First-principles data

When Ag<sub>4</sub>HgGe<sub>2</sub>S<sub>7</sub> (Cc, #9) is calculated with r2SCAN + SOC, the electronic band gap at the r2SCAN+SOC level is 0.91 eV.
When YBi<sub>2</sub>FeO<sub>6</sub> (R3, #146) is calculated with r2SCAN+U, the electron effective mass is 29.00 mₑ.
We ran r2SCAN+rVV10 on CsDySiS<sub>4</sub> (P2<sub>1</sub>2<sub>1</sub>2<sub>1</sub>, #19) and found that its mean net atomic charge of Cs from Bader analysis is 0.84 e, its mean net atomic charge of Dy from Bader analysis is 1.99 e, its mean net atomic charge of Si from Bader analysis is 2.71 e and its mean net atomic charge of S from Bader analysis is -1.38 e.
We ran r2SCAN+rVV10 on C<sub>8</sub>H<sub>11</sub>N<sub>7</sub>O<sub>5</sub> (P-1, #2) and found that its m*<sub>h</sub> (24° off [110]) is 20 mₑ.
We ran r2SCAN on YH3 (P-3c1) and found that its K/μ is 1.42, its longitudinal speed of sound is 6.31 km/s, its transverse speed of sound is 3.81 km/s, its Debye sound velocity v<sub>D</sub> is 4.21 km/s, its Debye characteristic temperature is 590 K and its κ<sub>min</sub> is 1.7 W/mK.
We ran r2SCAN+rVV10 on BaSr<sub>2</sub>In<sub>2</sub>Sb<sub>4</sub> (C2/m, #12) and found that its elastic constant C<sub>11</sub> is 61.3 GPa, its elastic constant C<sub>12</sub> is 24.2 GPa, its elastic constant C<sub>13</sub> is 13.4 GPa, its elastic constant C<sub>22</sub> is 62.2 GPa, its elastic constant C<sub>23</sub> is 30.9 GPa and its elastic constant C<sub>33</sub> is 63.1 GPa.
We ran r2SCAN on MoGa<sub>3</sub> (C2/m, #12) and found that its maximum ρλ over the transport axes is 898 ×10⁻¹⁶ Ω m².
We ran r2SCAN+rVV10 on K<sub>2</sub>SnI<sub>2</sub>Cl<sub>2</sub> (C2/m, #12) and found that its mean net atomic charge of K from Bader analysis is 0.85 e, its mean net atomic charge of Sn from Bader analysis is 1.14 e, its mean net atomic charge of I from Bader analysis is -0.64 e and its mean net atomic charge of Cl from Bader analysis is -0.78 e.
When CaAu<sub>2</sub>InGa (P4/nmm, #129) is calculated with r2SCAN, the average volume per atom is 22 Å^3/atom.
When CaMnSiO4 (Cmcm) is calculated with r2SCAN+U, the magnitude of the Mn quadrupole coupling constant is 62.1 MHz, the highest ν<sub>NQR</sub>(Mn) is 17.1 MHz, the EFG V<sub>zz</sub> (Si) is 1.34 ×10²¹ V/m² and the Si-site field-gradient asymmetry parameter is 0.71.
We ran r2SCAN on V<sub>2</sub>Pd<sub>8</sub>In (C2/m, #12) and found that its mean net atomic charge of V from Bader analysis is 1.20 e, its mean net atomic charge of Pd from Bader analysis is -0.40 e and its mean net atomic charge of In from Bader analysis is 0.80 e.
When LiZr2Cd5 (I4/mmm) is calculated with r2SCAN, the shortest Cd–Cd bond length is 2.97 Å, the Li–Cd nearest-neighbor distance is 2.97 Å and the Zr–Cd nearest-neighbor distance is 3.09 Å.